{"compound": "bare wurtzite ZnO(10-10)", "system": "ordered monolayer of the thiol C8H18S (R-SH → RS* + H*, R = octyl, H* on a surface anion), 3.98 molecules per nm², 2 per cell", "method": "rev-vdW-DF2", "remark": "this kind of calculation missed its lab check", "monolayer thickness (from the uncoated surface's top atom to the molecules', not counting H) [Å]": 9.2}
{"compound": "uncoated TiN(100) substrate", "system": "ordered monolayer of the thiol C11H24S (R-SH → RS* + ½ H2, R = undecyl), 3.74 molecules per nm², 1 per cell", "method": "rev-vdW-DF2", "remark": "this kind of calculation missed its lab check", "monolayer thickness (from the uncoated surface's top atom to the molecules', not counting H) [Å]": 10.6}
{"compound": "clean anatase TiO2(101) surface", "system": "ordered monolayer of the thiol C6H6S (R-SH → RS* + H*, R = phenyl, H* on a surface anion), 5.17 molecules per nm², 2 per cell", "method": "rev-vdW-DF2", "remark": "this kind of calculation missed its lab check", "monolayer thickness (from the uncoated surface's top atom to the molecules', not counting H) [Å]": 5.8}
{"compound": "uncoated Cu2O(111) substrate", "system": "ordered monolayer of the sulfonic acid C10H5F17O3S (R-SO3H → RSO3* + H*, R = 1H,1H,2H,2H-perfluorodecyl, H* on a surface anion), 3.23 molecules per nm², 1 per cell", "method": "rev-vdW-DF2", "remark": "this kind of calculation missed its lab check; a non-stoichiometric surface may be more stable; includes a rearrangement of the surface", "monolayer thickness (from the uncoated surface's top atom to the molecules', not counting H) [Å]": 13.5}
{"compound": "Mo(110) (clean surface)", "system": "ordered monolayer of the alkyne C20H38 (R-C≡CH → RCC* + ½ H2, R = octadecyl), 3.58 molecules per nm², 1 per cell", "method": "rev-vdW-DF2", "remark": "this kind of calculation missed its lab check", "monolayer thickness (from the uncoated surface's top atom to the molecules', not counting H) [Å]": 16.7}
{"compound": "bare Rh(111)", "system": "ordered monolayer of the thiol C4H10S (R-SH → RS* + ½ H2, R = butyl), 5.36 molecules per nm², 1 per cell", "method": "rev-vdW-DF2", "remark": "this kind of calculation missed its lab check", "monolayer thickness (from the uncoated surface's top atom to the molecules', not counting H) [Å]": 7.1}
{"compound": "pristine α-Al2O3(0001)", "system": "ordered monolayer of C6H6O (R-OH → RO* + H*, R = phenyl, H* on a surface anion), 2.56 molecules per nm², 1 per cell", "method": "rev-vdW-DF2", "remark": "this kind of calculation missed its lab check", "monolayer thickness (from the uncoated surface's top atom to the molecules', not counting H) [Å]": 3.9}
{"compound": "Cu(111) (clean surface)", "system": "ordered monolayer of the carboxylic acid C7H5F9O2 (R-COOH → RCOO* + ½ H2, R = 1H,1H,2H,2H-perfluorohexyl), 3.04 molecules per nm², 1 per cell", "method": "rev-vdW-DF2", "remark": "this kind of calculation missed its lab check", "monolayer thickness (from the uncoated surface's top atom to the molecules', not counting H) [Å]": 9.2}
{"compound": "Ta(110) (clean surface)", "system": "ordered monolayer of the phosphonic acid C12H27O3P (R-PO(OH)2 → RPO3* + H2, R = dodecyl), 3.72 molecules per nm², 2 per cell", "method": "rev-vdW-DF2", "remark": "this kind of calculation missed its lab check", "monolayer thickness (from the uncoated surface's top atom to the molecules', not counting H) [Å]": 13.2}
{"compound": "(101)-oriented α-cristobalite SiO2 with 4.9 × 10¹⁴ single ≡Si-OH groups per cm²", "system": "ordered monolayer of the silanetriol C11H26O3Si (O-H* + R-Si(OH)3 → O-Si(OH)2R* + H2O, R = undecyl), 4.9 molecules per nm², 2 per cell", "method": "rev-vdW-DF2", "remark": "this kind of calculation missed its lab check; the silanes aren't cross-linked", "monolayer thickness (from the uncoated surface's top atom to the molecules', not counting H) [Å]": 14.1}
{"compound": "W(110) (clean surface)", "system": "ordered monolayer of the phosphonic acid C18H39O3P (R-PO(OH)2 → RPO3* + H2, R = octadecyl), 4.72 molecules per nm², 1 per cell", "method": "rev-vdW-DF2", "remark": "this kind of calculation missed its lab check", "monolayer thickness (from the uncoated surface's top atom to the molecules', not counting H) [Å]": 22.1}
{"compound": "bare Ag(111)", "system": "ordered monolayer of the phosphonic acid C18H39O3P (R-PO(OH)2 → RPO3H* + ½ H2, R = octadecyl), 3.47 molecules per nm², 1 per cell", "method": "rev-vdW-DF2", "remark": "this kind of calculation missed its lab check", "monolayer thickness (from the uncoated surface's top atom to the molecules', not counting H) [Å]": 17.2}
{"compound": "bare monoclinic HfO2(-111)", "system": "ordered monolayer of the phosphonic acid C4H11O3P (R-PO(OH)2 → RPO3H* + H*, R = butyl, H* on a surface anion), 4.58 molecules per nm², 2 per cell", "method": "rev-vdW-DF2", "remark": "this kind of calculation missed its lab check; a proton has passed between the heads, so the equation gives their average form", "monolayer thickness (from the uncoated surface's top atom to the molecules', not counting H) [Å]": 7.3}
{"compound": "Ir(111) (clean surface)", "system": "ordered monolayer of the thiol C4H10S (R-SH → RS* + ½ H2, R = butyl), 4.49 molecules per nm², 2 per cell", "method": "rev-vdW-DF2", "remark": "this kind of calculation missed its lab check", "monolayer thickness (from the uncoated surface's top atom to the molecules', not counting H) [Å]": 6.0}
{"compound": "Ru(0001) (clean surface)", "system": "ordered monolayer of the carboxylic acid C12H24O3 (R-COOH → RCOO* + ½ H2, R = 11-hydroxyundecyl), 3.97 molecules per nm², 1 per cell", "method": "rev-vdW-DF2", "remark": "this kind of calculation missed its lab check", "monolayer thickness (from the uncoated surface's top atom to the molecules', not counting H) [Å]": 12.7}
{"compound": "bare Au(111)", "system": "ordered monolayer of the thiol C12H26S (R-SH → RS* + ½ H2, R = dodecyl), 5.49 molecules per nm², 2 per cell", "method": "rev-vdW-DF2", "remark": "this kind of calculation missed its lab check; without the metal adatoms that real thiolates bind; without the herringbone reconstruction", "monolayer thickness (from the uncoated surface's top atom to the molecules', not counting H) [Å]": 16.0}
{"compound": "Co(0001) (clean surface)", "system": "ordered monolayer of the amine C12H27N (R-NH2 → RNH2*, R = dodecyl), 5.44 molecules per nm², 2 per cell", "method": "rev-vdW-DF2", "remark": "this kind of calculation missed its lab check", "monolayer thickness (from the uncoated surface's top atom to the molecules', not counting H) [Å]": 16.4}
{"compound": "β-phase Si3N4(0001) (areal densities: OH 6.0 nm⁻², NH 6.0 nm⁻²)", "system": "ordered monolayer of the aminosilane C10H17NSi (O-H* + R-SiMe2(NMe2) → O-SiMe2R* + HNMe2, R = phenyl), 2 molecules per nm², 1 per cell", "method": "rev-vdW-DF2", "remark": "this kind of calculation missed its lab check", "monolayer thickness (from the uncoated surface's top atom to the molecules', not counting H) [Å]": 4.0}
{"compound": "bare monoclinic WO3(001)", "system": "ordered monolayer of the thiol C12H23F3S (R-SH → RS* + H*, R = 12,12,12-trifluorododecyl, H* on a surface anion), 3.69 molecules per nm², 2 per cell", "method": "rev-vdW-DF2", "remark": "this kind of calculation missed its lab check; protons moved, so the layer isn't quite the equation's product", "monolayer thickness (from the uncoated surface's top atom to the molecules', not counting H) [Å]": 12.1}
{"compound": "H-terminated Ge(100)-(2×1) (one H per dimer atom)", "system": "ordered monolayer of the alkyne C8H6 (Ge-H* + R-C≡CH → Ge-CH=CHR*, R = phenyl), 3.13 molecules per nm², 2 per cell", "method": "rev-vdW-DF2", "remark": "this kind of calculation missed its lab check", "monolayer thickness (from the uncoated surface's top atom to the molecules', not counting H) [Å]": 5.9}
{"compound": "bare monoclinic ZrO2(-111)", "system": "ordered monolayer of the phosphonic acid C18H39O3P (R-PO(OH)2 → RPO3H* + H*, R = octadecyl, H* on a surface anion), 4.51 molecules per nm², 2 per cell", "method": "rev-vdW-DF2", "remark": "this kind of calculation missed its lab check; a proton has passed between the heads, so the equation gives their average form", "monolayer thickness (from the uncoated surface's top atom to the molecules', not counting H) [Å]": 20.4}